DFT results

Q: What does optB88-vdW//rev-vdW-DF2 give for Ru(CH2CHCHCH2)* → Ru(CH2CHCCH2)* + H* on Ru(10-15) (remark: the same calculation in rev-vdW-DF2 missed its lab check)?
A: The activation barrier from the adsorbed reactant is 1.03 eV.

Task: estimate the optB88-vdW//rev-vdW-DF2 result for cyclo[C(CH2CH3)CH2CH2CH2CH2CH2]_ads → cyclo[C(CH2CH3)CH2CH2CH2CH2CH]_ads + H_ads at the molybdenum (321) surface (remark: the same calculation in rev-vdW-DF2 missed its lab check).
Answer: activation barrier from the adsorbed reactant 0.20 eV

Q: What does optB88-vdW//rev-vdW-DF2 give for the dissociation of adsorbed O2 into 2 O adatoms on Ir(111) with CH2CHCH2 preadsorbed at 2.9 nm⁻² (1.03 nm² cell) (remark: the same calculation in rev-vdW-DF2 missed its lab check on clean surfaces' barriers)?
A: The activation barrier from the adsorbed reactant is 0.05 eV, the reverse activation barrier from the separately adsorbed products is 2.37 eV and the energy of the transition state less that on the clean surface, both relative to the gas is -0.29 eV.

Task: estimate the rev-vdW-DF2 result for CCHC* → CHC* + C* on the Si/Ti-terminated C54-TiSi2(131) surface (a < b < c) (remark: this method missed its lab check; the barrier may be too low, as DFT didn't follow the whole path).
Answer: activation barrier from the adsorbed reactant 1.49 eV

Task: estimate the optB88-vdW//rev-vdW-DF2 result for the reaction Si2Cl6(a) → SiCl2SiCl3(a) + Cl(a) on δ-Ni2Si(100), Ni termination, b < a < c axis convention (remark: the same calculation in rev-vdW-DF2 missed its lab check; the saddle is mainly another motion than the bond's breaking).
Answer: activation barrier from the adsorbed reactant 0.31 eV and energy of the transition state relative to the gas-phase reactant -0.88 eV

Q: What does rev-vdW-DF2 give for cyclo[CH2CH2CH2CH2CH2CH2CH2CH2]_ads → cyclo[CH2CH2CH2CH2CH2CH2CH2CH]_ads + H_ads at the rhodium (111) surface (remark: this method missed its lab check)?
A: The activation barrier from the adsorbed reactant is 0.69 eV and the energy of the transition state relative to the gas-phase reactant is -0.18 eV.

Task: estimate the optB88-vdW//rev-vdW-DF2 result for bond scission in MoOI4* yielding MoI4* + O* on hexagonal MoSi2(10-11) terminated by Si atoms (remark: the same calculation in rev-vdW-DF2 missed its lab check; the saddle has no imaginary mode on a rigid slab; further bonds break past the saddle).
Answer: activation barrier from the adsorbed reactant 0.26 eV and energy of the transition state relative to the gas-phase reactant -3.56 eV

Q: What does r2SCAN+rVV10//rev-vdW-DF2 give for the dissociation of adsorbed C2 into 2 C adatoms on Co/Si-terminated CoSi2(110) (remark: the same calculation in rev-vdW-DF2 missed its lab check; the surface itself rearranges)?
A: The activation barrier from the adsorbed reactant is 1.84 eV.

Q: What does optB88-vdW//rev-vdW-DF2 give for the reaction CH4* → CH3* + H* on Al-terminated γ-TiAl(110) (remark: the same calculation in rev-vdW-DF2 missed its lab check)?
A: The activation barrier from the adsorbed reactant is 1.56 eV and the energy of the transition state relative to the gas-phase reactant is 1.42 eV.